crystal; symmetry; system; functional; remark; result
ZnO; -; Mn substitutional on Zn (MnZn), charge +2, spin 3/2, about Cs symmetry, nucleus: O with 1 Mn at 1.77 Å and 3 Zn at 2.13 to 2.15 Å, 1.77 Å from the atom with the most spin; HSE06; -; "principal ¹⁷O hyperfine value (smallest in size) -7.56 MHz; principal ¹⁷O hyperfine value (middle in size) -12.2 MHz; principal ¹⁷O hyperfine value (largest in size) 12.9 MHz; core-polarization part of the isotropic ¹⁷O hyperfine coupling -0.94 MHz"
free-standing (101)-cut membrane of rutile-structured TiO2 (P42/mnm) comprising 6 cationic layers; -; 2×1 in-plane cell, uptake of 5 HF per face per 50 Å²; one-shot HSE06 on r2SCAN+rVV10 orbitals and geometries; "not checked against measurements; these methods wrongly put other TiO2 phases below rutile"; energy relative to the bulk rutile (P42/mnm) phase and free HF at 0 K -269.8 meV per cation
ZnTe; -; P substitutional on Te (PTe), μi = μi(pure element) for every species; rev-vdW-DF2 with HSE06 band edges; not checked against measurements; "formation energy with Fermi level in mid gap 0.22 eV; most stable charge with Fermi level in mid gap -1 e"
dissociative ionization of gas-phase TaCl4(OCH2CF3) by electron impact to give TaCl3(OCH2CF3)⁺ + Cl + 2e⁻; -; -; B2GP-PLYP-D3(BJ)//ωB97X-D3(BJ); not checked against measurements; thermochemical threshold energy at 0 K 10.52 eV
Mg-doped wurtzite ZnO with Mg on 50% of cation sites; -; (0001) film, +2% epitaxial strain, one Zn24Mg24O48 SQS supercell; LDA; not checked against measurements; electromechanical coupling kt² 30.4 %
amorphous SiO2 with 4.1 OH per nm²; -; "reaction O-[C5H13O2Si]* + HfCp2Me2 → O-Hf(C5H5)2Me* + [C5H13O2Si]Me (HfCp2Me2 = bis(cyclopentadienyl)dimethylhafnium) at a full inhibitor layer of trimethoxy(propyl)silane (bound by Si(nPr)(OMe)3 + H* → SiC5H13O2* + CH4O; 2.8 per nm²), 1.45 nm² cell, gas at 10 Pa"; transition-state theory on rev-vdW-DF2//r2SCAN+rVV10; "not checked against measurements; from a constrained structure, not a true saddle; one patch of a glass that a learned potential made; the final products' energy is unknown; the slab has a lower form; with estimated vibrations"; "log10 of the net rate per site in s⁻¹, ignoring competing reactions (150 °C) -35.9; log10 of the net rate per site in s⁻¹, ignoring competing reactions (250 °C) -29.4; log10 of the net rate per site in s⁻¹, ignoring competing reactions (350 °C) -25.0"
amorphous Al2O3 with 7.2 F per nm²; -; C atom (bonded to H and 3 F) of intact adsorbed CHF3, coverage 0.90 per nm²; PBEsol ΔSCF on r2SCAN+rVV10 geometries; "not checked against measurements; one small patch, and a learned potential made the glass; the surface is metastable, as it has a lower form; less sure, as electrons probably drifted into a level that the hole pulls down"; core-level C 1s binding-energy shift (relative to C bonded to H and 3 F in gaseous CHF3) 0.12 eV
ZrO2 in non-crystalline form; -; one H2 molecule, bottleneck geometry for a single cell: centre to nearest atom of the empty glass 1.32 Å, shortest guest–glass separation H···O 1.65 Å; r2SCAN+rVV10; "not checked against measurements; a learned potential made the glass; bonds of the glass change; for the intact gas, which may also react with the glass; the gas reacts beyond the saddle; a lower path may be missing"; "barrier to permeation (highest point of the easiest path through the glass, relative to the free gas) 2.26 eV; barrier to diffusion (highest point of the easiest path through the glass, relative to the lowest site) 2.18 eV; zero-point correction to the barrier to permeation 0.19 eV"
first transition state in the aqueous cleavage of the Si-O bond of Si(CH3)2(OH)-OSiH3 (a cluster model of a low-k organosilicate) by HF2⁻; -; "3 further explicit waters, etchant at 1 mol/L, associative path; at this point: Si-F forms"; ωB97M-V/SMD//B3LYP-D4; -; "Si-O Wiberg bond order (bond to the leaving group) 0.59; intrinsic atomic orbital charge on the central Si 1.69 e; intrinsic atomic orbital charge on the leaving O -1.04 e; Si-F Wiberg bond order (forming bond) 0.23"
cubic Si; #227; interstitial gold at a coherent (111) twin boundary, in the q = +1 charge state; r2SCAN (VASP); -; "Bader charge of Au (on the lowest site in the fault) -1.0 e; shortest Au-Si distance (on the lowest site in the fault) 2.431 Å; Bader charge of Au (far from the fault) -0.9 e; shortest Au-Si distance (far from the fault) 2.447 Å"
crystalline InGaZnO4 (R3m) containing 7.7×10²⁰ cm⁻³ of substitutional Ge on 6.25% of the Ga positions; -; Ga/Zn layer-ordered crystal, periodic neutral dopants, pristine r2SCAN cell, no SOC; r2SCAN; not checked against measurements; dopant scattering potential for electrons (rms matrix element times cell volume, between states 0.60 Å⁻¹ apart and 1.09 eV from the band edge) 66 eV Å³
gas-phase dissociative electron attachment e⁻ + SiMeI2 → SiMeI⁻ + I; -; -; CCSD(T)//ωB97X-D3(BJ); not checked against measurements; thermochemical threshold energy at 0 K 0.64 eV
splitting of surface-bound Ta(CH3)Cl into surface-bound TaCl and CH3 on the nitrogen-terminated (10-11) face of the epsilon phase of TaN; -; -; harmonic transition-state theory on r2SCAN+rVV10//rev-vdW-DF2; the same calculation in rev-vdW-DF2 missed its lab check on barriers; "log10 of the forward rate constant in s⁻¹ (200 °C) 7.3; log10 of the forward rate constant in s⁻¹ (300 °C) 8.3; log10 of the forward rate constant in s⁻¹ (400 °C) 9.0; log10 of the backward rate constant in s⁻¹ (300 °C, per site at unit coverages) 7.8"
amorphous InGaZnO4; -; "O atom (bonded to 2 Ga and 1 Zn; 2.88 Å from the defect) at an O vacancy (charge 0; the missing O was bonded to 2 Ga and 1 Zn; nearest metals Ga at 2.3 Å, Zn at 2.7 Å, Ga at 3.1 Å, Ga at 3.2 Å and Zn at 3.5 Å)"; LAK on r2SCAN geometries; "such values missed their lab check; a learned potential made the glass; includes a lasting rearrangement of the glass"; quadrupole coupling C_Q of ¹⁷O 5.08 MHz
disordered RuO2 layer on Ru(0001), with 3.8 OH per nm² (a model of ruthenium's native oxide); -; "reaction Ru(tmm)(CO)3 → Ru(tmm)(CO)2* + CO (Ru(tmm)(CO)3 = tricarbonyl(trimethylenemethane)ruthenium) at a full inhibitor layer of butanethiol (bound by BuSH + OH* → C4H9S* + H2O; 3.8 per nm²), less one molecule per cell,, 1.57 nm² cell, gas at 10 Pa"; transition-state theory on rev-vdW-DF2//r2SCAN+rVV10; "not checked against measurements; a spectator ligand has slipped on or left its metal; an unconfirmed saddle; its electronic state is in doubt; one patch of a glass that a learned potential made; the reference layer relaxed to a lower form; with estimated vibrations"; log10 of the rate constant of the reaction from the adsorbed state in s⁻¹ (250 °C) -13.0
thermal ALD of NbSi2 on Si-terminated NbSi2(10-12) from NbCp(CO)4, then SiH2Cl2; -; doses: 10 Pa for 2 s then 100 Pa for 10 s, with 5 s purges; a mean-field microkinetic model on RPBE//rev-vdW-DF2 (worse than guessing on published processes); "this model missed its lab check; the model has no sink for the precursor's carbon, so any that stays limits growth; saturation is unsure, as dense layers rebuild the surface; no growth of NbSi2; that may be false, as this functional puts deposition too far uphill"; "net Nb growth per cycle (400 °C) 0.00 atoms/nm²; net Si growth per cycle (400 °C) 0.00 atoms/nm²"